DFT results

We ran HSE06-D3(BJ)//r2SCAN+rVV10 on the reaction hexyne → C6H10(CH3)* (in which the surface's Si-C bond parts, with what it took from the surface in brackets; hexyne = 3-hexyne) on methylated amorphous SiO2 (a model of SiOCH), with 2.8 Si-CH3 and 1.4 OH per nm² (1.45 nm² cell) (remark: not checked against measurements; one patch of a glass that a learned potential made; the slab may have a lower form) and found that its energy change of reaction from isolated reactants to adsorbed products is -0.56 eV.

We ran optB88-vdW//rev-vdW-DF2 on CH2NH* dissociation to CH2N* + H* at the (111) surface of nickel (remark: not checked against measurements) and found that its ΔE_r (each adsorbed species calculated separately) is -0.54 eV.

When the reaction Zn(Me-amd)(C2H5)* → Zn(C2H5)* + Me-amd* on Ir(111) (Me-amd: N,N'-dimethylacetamidinate) is calculated with r2SCAN+rVV10//rev-vdW-DF2 (remark: this method puts whole depositions too far uphill), the ΔE_r (each adsorbed species calculated separately) is -0.49 eV.

We ran rev-vdW-DF2 on the splitting of SiH2OH* into SiH2* and OH* on the tetragonal WSi2(112) surface with silicon as the outermost layer (remark: not checked against measurements) and found that its ΔE_r (each adsorbed species calculated separately) is -0.37 eV.

We ran ωB97M-V//r2SCAN+rVV10 with a CCSD(T) cluster correction on the reaction O-H* + O-AlCl2* → (O)2AlCl* + HCl (later ligand exchange; following O-H* + AlCl3 → O-AlCl2* + HCl; the grafted Al is bonded to one O and one OH of the surface) on Si(100)-(2×1), OH + H on every dimer, non-alternating (all OH on the same side of the dimer row) (1.18 nm² cell) (remark: not checked against measurements) and found that its ΔE to the non-interacting products (reaction energy) is 1.53 eV, its ΔE_rxn (adsorbed products, before desorption) is 1.05 eV and its ΔE_des of the gaseous product is 0.49 eV.

We ran r2SCAN+rVV10//rev-vdW-DF2 on the surface reaction CH3CH_ads → CH3_ads + CH_ads at the Al/Sc-terminated (111) surface of Al3Sc (remark: not checked against measurements) and found that its ΔE_r (each adsorbed species calculated separately) is 0.49 eV.

When the reaction C6H6* → cyclo[CCHCHCHCHCH]* + H* on Si-terminated C54-TiSi2(111) precovered with 18.4 Si per nm² (1.36 nm² cell) is calculated with optB88-vdW//rev-vdW-DF2 (remark: not checked against measurements; the surface itself rearranges; the layer rearranges into a lower form than its reference; an adsorbed state may be short-lived; the layer is metastable), the ΔE_r (each adsorbed species calculated separately) is -1.89 eV.

We ran rev-vdW-DF2//r2SCAN+rVV10 on the reaction [C8H17S]* + MoCl5 → Cl* + [C8H17S]MoCl4* at a full inhibitor layer of 1-octanethiol (bound by OctSH → C8H17S* + ½ H2; 5.9 per nm²) on clean Mo(110) surface (1.54 nm² cell) (remark: not checked against measurements) and found that its reaction energy from the separated reactants to the separated products is 1.53 eV.